## tetragonal YScCu intermetallic (space group I4mm), (110) surface plane, 9.4 Å thick film
PBEsol results
density of states N(E) averaged over approximately EF ± 0.2 eV: 1.234 states/eV per atom

## rocksalt niobium carbide, Rh_Nb, 1 of 27 replaced
mBEEF results
density of states N(E) averaged over approximately EF ± 0.4 eV: 0.384 states/eV per atom

## MgScIr₂Ga₂ intermetallic, thin film exposing the (112̄0) face, ~9 Å thick, outermost Ga replaced by In
r²SCAN results
remark: doubtful
density of states N(E) averaged over approximately EF ± 0.2 eV: 0.340 states/eV per atom

## monazite-type bismuth phosphate
HSE06 results
E_f: -2.0 eV/atom
measured: formation enthalpy -1173 kJ/mol (monoclinic)

## orthorhombic cesium bromodiiodide (CsI₂Br) (space group Pnma), (010) surface plane, 13.1 Å thick film
PBEsol+D3(BJ) results
electron affinity (EA): 3.9 eV

## tetragonal ScHf₂Ga₉ intermetallic (space group P4/mmm), Scᵢ⁰, 48-atom host supercell, chemical potentials taken from the elemental phases
MACE-MPA-0 (machine-learned potential) results
E_form: 1.2 eV

## orthorhombic In₂TeMoO₈(010) surface (space group Cmmm), 3.5 Å thick film
SevenNet-l3i5 (machine-learned potential) results
surface energy per unit area: 0.7 J/m^2

## tetragonal KHBr₂(100) surface (space group I4/mcm), 14.5 Å thick film
PBEsol results
ionization energy: 6.8 eV

## tetragonal ordered In₀.₈Ga₀.₂P (space group I4̄)
PBEsol results
incompressibility: 70 GPa

## rhombohedral Ca₃Pd₂ intermetallic (space group R3̄), Pd_Ca⁰ (14-fold site), 30-site supercell
PBEsol results
density of states N(E) averaged over approximately EF ± 0.4 eV: 0.432 states/eV per atom

## tetragonal Cu₂ZnGeTe₄ (space group I4̄), Pt_Cu (site 2 of 2), 1 of 8 replaced
MS0 results
remark: doubtful: it includes the strain energy of another functional's geometry
substitution energy E_sub: 0.3 eV

## orthorhombic In₇AlPAs₇ (space group Pmm2), In_As⁰ (site 7 of 7), 32-site supercell
PBEsol results
remark: doubtful
total spin magnetic moment of the cell: 0.430 μB
largest on-site spin moment: 0.061 μB

## tetragonal Ti₂CoGa intermetallic (space group P4/mmm)
HSE06 results
remark: doubtful: it includes the strain energy of another functional's geometry
E_f: -0.3 eV/atom

## hexagonal vanadium monoselenide (VSe) (space group P6₃/mmc), Rh_V, 1 of 18 replaced
PET-OMat-S (machine-learned potential) results
remark: not the ground state
substitution energy E_sub: 0.6 eV

## trigonal ordered PdSe₁.₇₅S₀.₂₅ (space group P3m1)
rVV10 results
E_f: -0.3 eV/atom

## orthorhombic nickel titanium silicide Ni₄TiSi₃ (space group Cmm2)
PET-OMat-S (machine-learned potential) results
average volume per atom: 12 Å3/atom

## tetragonal Ca₄GeTe₅ (space group I4)
revTPSS results
remark: doubtful: it includes the strain energy of another functional's geometry
E_f: -1.4 eV/atom

## rhombohedral lanthanum yttrium sulfide La₃Y₅S₈ (space group R3̄m)
r2SCAN+SOC results
density of states N(E) averaged over approximately EF ± 0.4 eV: 0.482 states/eV per atom

## Ti2Ru (space group I4/mmm)
r²SCAN results
a-axis length: 3.075 Å
unit-cell edge length c: 9.624 Å

## trigonal TiPt₂S₅Se (space group P3m1), Sb_Se, 1 of 4 replaced
rVV10 results
substitution energy E_sub: 1.5 eV

## tetragonal BiSeO (space group I4/mmm), As_Se, 1 of 10 replaced
r²SCAN results
a-axis length: 3.989 Å
unit-cell edge length c: 15.61 Å
average distance from the dopant site to its nearest neighbor: 2.319 Å
change in average atomic volume: 0.158 %

## hexagonal LaBr3 (space group P63/m), Cl substituting for Br, 1 in 18
r²SCAN results
a-axis length: 8.030 Å
unit-cell edge length c: 4.503 Å
average bond length at the dopant site (11 nearest neighbors): 3.435 Å
change in average atomic volume: -0.812 %

## PbZrO3 (space group P21/c), neutral O interstitial, 40-atom cell, from the pure elements
r²SCAN results
E_form: 0.9 eV

## trigonal strontium lanthanum copper arsenide SrLaCu₂As₂ (space group P3̄m1)
PBEsol results
average volume per atom: 21 Å3/atom

## monoclinic zirconium niobium boride ZrNbB₂ (space group C2)
PBEsol results
density of states N(E) averaged over approximately EF ± 0.4 eV: 0.438 states/eV per atom

## tetragonal silver selenide Ag₅Se₄(001) surface (space group I4/m), 8.6 Å thick film
PBEsol results
remark: doubtful
density of states N(E) averaged over approximately EF ± 0.2 eV: 0.376 states/eV per atom

## Cd2SnZn2Te5 (space group Cm), neutral Te vacancy (next to 2 Zn), 30-atom cell
HSE06 results
average displacement of first-nearest-neighbor atoms away from the defect site: -0.059 Å
maximum change in position of a host atom: 2.707 Å

## trigonal Pd₂Au₃CuSn₆ intermetallic (space group P3̄m1), (101̄0) surface plane, 7.2 Å thick film
r²SCAN results
work function: 4.3 eV

## RuCoNi (space group I4mm), (110) surface, 10.8 Å film
LDA results
remark: doubtful: it includes the strain energy of another functional's geometry
surface energy per unit area: 3.4 J/m^2

## orthorhombic Ag₂SiS₃ (space group Cmc2₁)
LMBJ results
me*: 0.34 m0

## hexagonal lutetium oxyselenide (Lu₂O₂Se) (space group P6₃/mmc), (112̄0) surface plane, 7.4 Å thick film
HSE06 results
electron affinity (EA): 2.4 eV

## orthorhombic calcium magnesium selenide Ca₂MgSe₃ (space group Immm)
PBEsol+D3(BJ) results
remark: doubtful
me*: 0.40 m0